With HSE06, we obtain for interstitial H near the amorphous SiO$_{2}$/β-Ga$_{2}$O$_{3}$(010) interface (host a-SiO$_{2}$, depth from interface 1: 3.4 Å, bonded neighbors: 1 O at q = +1, 1 Si at q = -1) (remark: one site in one model; its depth differs with its charge; this method missed its lab check) an effective correlation energy U (negative for negative-U behavior), charge state 0 of -3.20 eV.
Calculations on the B(OH)$_{2}$-OSi(OH)$_{3}$ + F⁻ reaction in water (B-O cleavage, borosilicate glass cluster model) (no explicit water beyond the model, etchant concentration 1 mol·L⁻¹, associative mechanism) with ωB97M-V/SMD//B3LYP-D4 (remark: this method missed its lab check; with so few waters the separated reactants lie too high, so the etchant seems too reactive) yield an E$_{elec}$(RC) rel. to isolated reactants of -86.4 kJ/mol, an E$_{el}$(TS1, B-F formation) − E$_{el}$(separated reactants) of -56.8 kJ/mol, an electronic energy ΔE of the addition intermediate referenced to the free reactants of -100.4 kJ/mol, a ΔE$_{elec}$ of the B–O bond-breaking transition state TS2 vs. separated reactants of -15.7 kJ/mol and an electronic energy ΔE of the product complex referenced to the free reactants of -53.8 kJ/mol.
With ωB97M-V/SMD//B3LYP-D4, we obtain for the aqueous oxidation of the Ge-Ge bond of Ge(OH)2F-GeH3 (a cluster model of germanium) by HO2⁻ (3 further explicit waters, etchant at 1 mol/L, multistep oxidation) (remark: this method missed its lab check) an E$_{elec}$(RC) rel. to isolated reactants of -63.6 kJ/mol, an E$_{el}$(TS1, Ge-O formation) − E$_{el}$(separated reactants) of -52.1 kJ/mol, an electronic energy ΔE of the addition intermediate referenced to the free reactants of -90.7 kJ/mol and an electronic energy ΔE of the product complex referenced to the free reactants of -475.0 kJ/mol.
With ωB97M-V/SMD//B3LYP-D4 with 12 explicit outer waters, we obtain for the aqueous equilibrium [Ag(CH2N5)(H2O)] ⇌ [Ag(CH2N5)(OH)]⁻ + H⁺ (ligand, in any protonation state: 5-aminotetrazolate) (remark: this method missed its lab check; the method's mean absolute error on like measurements is 1.6 log units) a pK_a at 25 °C of 9.8 and a standard Gibbs free energy of reaction at 25 °C of 56.1 kJ/mol.
With a mean-field microkinetic model on r2SCAN+rVV10//rev-vdW-DF2 (worse than guessing on published processes), we obtain for Cp2MoH2/SiH$_{3}$N(CH$_{3}$)$_{2}$ thermal ALD of Mo$_{3}$Si on Si-terminated Mo$_{3}$Si(110) (doses: 10 Pa for 2 s then 100 Pa for 10 s, with 5 s purges) (remark: this model missed its lab check; growth from the precursor alone may be false; the model has no sink for the precursor's carbon, so any that stays limits growth; no growth of Mo3Si, with solid C favoured; that may be false, as this functional puts deposition too far uphill) a net number of Mo atoms deposited per unit area per cycle at 200 °C of 0.00 atoms/nm² and a net number of Si atoms deposited per unit area per cycle at 200 °C of 0.00 atoms/nm².
With r2SCAN ΔSCF on r2SCAN+rVV10 geometries, we obtain for a surface O atom (bonded to Si, and to Si of the adsorbate; 0.1 Å above the adsorbate-free surface's top heavy atom) beside the adsorbed product of the step O-SiH(NMe2)2* + H2O2 → O-Si(NMe2)2(OH)* + H2O (earlier: SiH(NMe2)3 binds at O-H and loses NMe2 as HNMe2) on α-cristobalite SiO2(101) with 4.9 single silanols per nm² (coverage 0.61 per nm²) (remark: its lab check passed, but had no case like this; the product may have lower forms) a BE(O 1s) relative to E$_{vac}$ of the surface prior to adsorption (single-line experimental calibration) of 537.87 eV, a binding energy offset of the oxygen 1s photoemission peak from the substrate's own peak of -0.10 eV, an initial-state term of ΔE$_{B}$(O 1s) relative to the substrate line of -0.10 eV and a final-state term of ΔE$_{B}$(O 1s) relative to the substrate peak of 0.00 eV.
Calculations on randomly located silicon vacancy defects (V_Si) in hexagonal pentatitanium trisilicide in No. 193 (17% Si-site defects, equivalent to 6.2 in every 100 lattice sites, spins initialized ferromagnetically) with PBEsol (remark: relaxed without spin) yield a D$_{calc}$ of 4.38 g/cc and a volumetric strain with respect to the ideal crystal with an equal number of sites (error bar of at least 0.5 percentage points) of -2.7 %.
Calculations on the Mg$_{Hf}$-S$_{O}$ complex in monoclinic hafnium dioxide (charge -2, on the O site with 3 Hf at 2.04 to 2.14 Å, atom: Hf with 6 O at 2.04 to 2.27 Å and 1 S at 2.49 Å, 2.5 Å from the defect) with r2SCAN ΔSCF (remark: such values missed their lab check, which had only other elements; the frozen core may make Hf's shifts 10 to 20% too large) yield a Hf 4f BE shift vs. pristine crystal of -0.64 eV, a Hf 4f initial-state CLS vs. defect-free bulk of -0.48 eV and a final-state term of the Hf 4f CLS (referenced to the defect-free bulk) of -0.16 eV.
Calculations on the reaction Ta(NH2)(Cp)* + H* → Ta(NH2)* + CpH* on N-terminated ε-TaN(10-11) with r2SCAN+rVV10//rev-vdW-DF2 (remark: this method puts whole depositions too far uphill) yield a Δ$_{r}$E for separately adsorbed species of 1.34 eV.
With HSE06, we obtain for an O dangling bond (backed by one Si) near the interface of SiO$_{2}$ on Si(111) (depth in a-SiO$_{2}$ = 4.2 Å, relative to interface 1) (remark: one site in one model; one charge is only metastable; the defect moves or rebonds away from this site; a nearby site is lower; a lower state of another sort isn't counted; its rebonding leaves an atom further out short of a bond; this method missed its lab check) an ε(0/-1) − E$_{VBM}$, Si of 2.35 eV, a thermodynamic transition level (0/-1), energy below the conduction band minimum of Si of -1.22 eV, a 0/-1 CTL referenced to the VBM of amorphous SiO$_{2}$ of 5.90 eV and a separation between the amorphous SiO$_{2}$ conduction-band edge and the 0/-1 trap level, E$_{C}$ − E$_{t}$ of 1.57 eV.
Calculations on the point defect Sb$_{i}$ in hexagonal tantalum diboride in No. 191 with PBEsol on r2SCAN geometries (remark: not checked against measurements) yield a dissolution energy of Sb, referenced to bulk Sb of 14.38 eV.
Calculations on wurtzite AlN alloyed with Sb at 8.33% of the cation sites (zero stress, single Al$_{44}$Sb$_{4}$N$_{48}$ SQS, homogeneous polarization switching via the nonpolar h-BN-like phase) with LDA (remark: not checked against measurements; an electronic state is unsure) yield an energy of the polarization-reversed state with respect to the starting state, for a fixed dopant arrangement of -0.9 meV per formula unit.
Calculations on orthorhombic molybdenum hemicarbide in No. 60 (ζ-Fe$_{2}$N structure, a < c < b, shear along [001] on (010), remaining stresses relaxed to zero) with r2SCAN (remark: past the first instability in r2SCAN) yield a length of the most stretched Mo–C bond at 21% shear strain of 2.273 Å and a length of the most stretched Mo–C bond at 21.9% shear strain of 2.276 Å.
Calculations on cubic aluminium arsenide in No. 216 (sheared along [11$\bar{2}$] on the (111) plane with hydrostatic pressure held at 8 GPa, remaining stresses relaxed, stress and strain referenced to the hydrostatically compressed crystal) with r2SCAN yield a strain enthalpy at 42% shear strain of 210.2 meV/atom.
With r2SCAN, we obtain for an interfacial O-vacancy–NH complex at the monoclinic HfO$_{2}$(001)/amorphous SiO$_{2}$ interface (depth in a-SiO$_{2}$ = 2.0 Å, relative to interface 1) (remark: one site in one model; not checked against measurements) a passivation reaction energy (negative if exothermic) exchanging atoms with N2 molecules and H2 molecules (Fermi level at mid-gap of monoclinic HfO2) of -1.00 eV and a passivation reaction energy (negative if exothermic) from NH3, releasing H2 (Fermi level at mid-gap of monoclinic HfO2) of -0.01 eV.
Calculations on one S atom on free-standing monolayer 1H-WS2 with two S vacancies, one in each face and as close as they can be with rev-vdW-DF2 on r2SCAN+rVV10 geometries (remark: r2SCAN+rVV10 missed the one such barrier measured; bonds of the sheet break open; changing places with one of the sheet's atoms may be far easier; partly strain, at r2SCAN+rVV10's lattice constant) yield a relative energy ΔE at the permeation TS (vs. free atom) of -2.48 eV and a TS energy for passing through the layer relative to the pristine-layer adatom of -0.50 eV.
Calculations on a Ga atom (bonded to 5 O; 3.18 Å from the defect) at interstitial H (charge -1; as H on metal; nearest metals Ga at 1.6 Å, Ga at 2.0 Å, Ga at 2.9 Å, Ga at 3.0 Å and In at 3.1 Å) in amorphous InGaO_x (In/Ga = 1/2) with r2SCAN (remark: such values missed their lab check; a learned potential made the glass; usually not the lowest form at this charge; the sign means little, as η is near 1) yield a ⁷¹Ga quadrupole coupling C_Q (eQV_zz/h) of -9.4 MHz and an asymmetry η$_{Q}$ of the quadrupole coupling tensor of 0.98.
With rev-vdW-DF2, we obtain for the elementary step Si$_{3}$H$_{8}$* → SiH$_{3}$SiH$_{2}$SiH$_{2}$* + H* on the Ni/Si-terminated NiSi(111) surface precovered by 1.3 iPr-amd nm⁻² (1.54 nm² cell, iPr-amd: N,N'-diisopropylacetamidinate) (remark: getting through the layer probably has a higher barrier) a Si-H bond length in the transition state (breaking bond) of 1.94 Å, an imaginary frequency of the transition state (magnitude, rigid slab) of 496 1/cm, a Bader charge on the adsorbate in the transition state (net) of -0.29 e and a ZPE difference between transition state and initial state of -0.09 eV.
With HSE06 on r2SCAN geometries, we obtain for a Zn atom (bonded to 4 O; 3.38 Å from the defect) at an O vacancy (charge 0; the missing O was bonded to 2 In and 2 Zn; nearest metals Zn at 1.7 Å, In at 2.1 Å, In at 2.1 Å, Zn at 2.7 Å and Zn at 3.3 Å) in amorphous InZnO_x (In/Zn = 1/2) (remark: such values missed their lab check; a learned potential made the glass; it may ionize in a larger cell) a nuclear quadrupole coupling constant C_Q of ⁶⁷Zn of 14.3 MHz.
With r2SCAN+rVV10, we obtain for the band of the torsion of CH3 bonded to N (mixed with the skeletal bend at Ga bonded to four N; motion of the slab's own bonds; one mode per cell) at the reacting site after the step SiMe3(NMe2) → SiMe3* + NMe2* on bare GaN(10$\bar{1}$0) surface with no adsorbates (cell covering 1.0 square nanometres) (remark: not checked against measurements; the product may have lower forms; less sure, as it couples to atoms that were held) an IR band intensity per simulation cell (electric field along the surface normal) of 0.1 km/mol.
With LC-ωPBE-D3(BJ)/SMD//B3LYP-D4, we obtain for the aqueous cleavage of the Ge-Ge bond of Ge(OGeH3)3-GeH3 (a cluster model of germanium under its native oxide) by F⁻ (3 additional explicit H₂O, etchant at 1 mol L⁻¹, associative reaction path) (remark: this method missed its lab check; the change with temperature is unreliable; rough, as its top isn't a saddle; ωB97M-V's barriers for Ge and SiGe are far above those from measured etch rates) a log10 of the per-bond transition state theory rate in s⁻¹ at 80 °C in 1 M etchant of -11.8.
With LAK on r2SCAN geometries, we obtain for an O atom (bonded to 2 In and 1 Ga at 1.81 to 2.17 Å) in amorphous InGaO_x (In/Ga = 1/1) (melt-quench model no. 5, without defects) (remark: such values missed their lab check; a learned potential made the glass) a nuclear quadrupole coupling constant C_Q of ¹⁷O of 4.62 MHz.
With HISS + one-dimensional multiphonon theory with HSE06 coupling, we obtain for the point defect P$_{O}$ in beta-gallia in No. 12 (on the O site with 4 Ga neighbours at a mean 2.01 Å, and after taking an electron on the O site with 3 Ga neighbours at a mean 1.87 Å, net spin 0 μB at charge +7 and 1 μB at charge +6) (remark: it has rearranged away from the named sites; the same atoms are lower as another defect; one charge is never the lowest (negative U); an unsure charge correction; one vibration describes it poorly; from an extrapolated curve; near or past the s-wave limit, so it only shows fast capture; such values missed their lab check badly, and real capture can be far faster) a direct non-radiative multiphonon capture cross-section for electrons at room temperature, defect initially in charge state +7 of 9.3e-12 cm².
Calculations on a Ga vacancy with added 3 H near the interface of amorphous Al2O3 on amorphous InGaZnO4 (2.2 Å into the amorphous InGaZnO4 from interface 1) with TASK (remark: one site in one model; the glass itself may hold the carrier; includes a wider rearrangement of the stack; an unsure charge correction; the same calculation in HSE06 missed its lab check) yield a +4/+3 CTL referenced to the VBM of amorphous InGaZnO$_{4}$ of 0.37 eV.
With HSE06, we obtain for the Va$_{Al}$-Va$_{N}$ complex in aluminium nitride (net spin moment: 0 μB for charge 0, 1 μB for charge -1) (remark: a lower electronic state was found; such barriers missed their lab check, and real ones can be far lower) a classical electron capture barrier at charge 0 from the configuration coordinate diagram of 0.82 eV and a nonradiative electron capture barrier in the Marcus approximation, charge state 0 before capture of 0.66 eV.
Calculations on HF adsorbed on Al/Cu-terminated η2-CuAl(001) (axes b < c < a) with RPBE//rev-vdW-DF2 (remark: the same calculation in rev-vdW-DF2 missed its lab check) yield an adsorption energy ΔE$_{ads}$ (exothermic negative) of -0.16 eV.
Calculations on the gas-phase abstraction reaction of SiH(CH$_{3}$)$_{3}$ with NH$_{2}$ to give SiH(CH$_{2}$)(CH$_{3}$)$_{2}$ and NH$_{3}$ with ωB97X-D3(BJ) yield an internuclear separation of the reacting C–H bond in the first reactant of 1.10 Å, a Mayer bond order (MBO) of the reactive C–H bond in the first reactant of 0.93 and a Hirshfeld charge q(C) at the first reactant's reaction site of -0.24 e.
Calculations on Ge-Ge scission by OH⁻(aq) (Ge model cluster: GeH$_{2}$(GeH$_{3}$)-GeH$_{3}$) (no explicit water beyond the model, etchant concentration 1 mol·L⁻¹, associative mechanism) with PBE0-D3(BJ)/SMD//B3LYP-D4 (remark: this method missed its lab check; with so few waters the barrier may be far off; ωB97M-V's barriers for Ge and SiGe are far above those from measured etch rates) yield an overall free-energy barrier ΔG‡ (25 °C, largest climb from the reactants or any earlier minimum) of 66.1 kJ/mol and a log10 of the per-bond transition state theory rate in s⁻¹ at 25 °C in 1 M etchant of 1.2.
With HSE06, we obtain for Ga substituting for Al near the interface of Al$_{2}$O$_{3}$ on GaN(0001) (4.8 Å from the Ga-face GaN (0001) interface (interface 1) into the amorphous Al$_{2}$O$_{3}$, bonded to 4 O) (remark: one site in one model; a metastable level; this method missed its lab check; includes rebonding) a Franck–Condon (vertical) charge transition level, -2 → -1, above the GaN valence band edge of 1.18 eV, an ionic relaxation energy in charge state -1 after a vertical transition from charge state -2 of 1.78 eV and a ΔQ (-1/-2) of 14.3 amu^½ Å.
Calculations on a 5-atom Mo cluster on the bare m-WO$_{3}$(001) surface (putative global minimum, unreacted with the surface) with PBEsol (remark: the same calculation in r2SCAN+rVV10 missed its lab check; an atom lies within the surface; includes the cost of raising sunken adatoms to the surface; rests on an intact structure that is metastable against reacting with the surface) yield an energy per atom to break the cluster up completely into isolated adatoms on the surface of -0.46 eV.
Calculations on zb-GaN:Be,Zr with Be on 8.33% and Zr on 8.33% of cation sites (fully relaxed, single Ga$_{40}$Be$_{4}$Zr$_{4}$N$_{48}$ SQS) with LDA (remark: not checked against measurements) yield a total energy difference with respect to the wurtzite phase of 5.3 meV per formula unit.
Calculations on the Li$_{Mg}$-Na$_{Mg}$ complex in magnesia (charge -1, spin 1/2, about Cs symmetry, nucleus: Li with 5 O at 1.98 to 2.20 Å, part of the defect, 2.42 Å from the atom with the most spin) with HSE06 (remark: HSE06, which gave the structure, may spread the hole too far) yield an a$_{iso}$(⁷Li) of -3.58 MHz, an anisotropic ⁷Li hyperfine constant b (A∥ = a + 2b) of 1.71 MHz, a quadrupole coupling constant χ(⁷Li) of -0.05 MHz and a N↑ − N↓ in the atom's Voronoi cell of 0.000 electrons.